CaLaIr in I4mm, #107 by GGA-PBEsol (remark: without LO-TO splitting) → highest-frequency Γ mode without LO–TO splitting 199 cm^-1
WC-type WN, +1.8% shear deformation between [1-100] and [11-20] by GGA-PBEsol (remark: without LO-TO splitting) → highest-frequency Γ mode without LO–TO splitting 482 cm^-1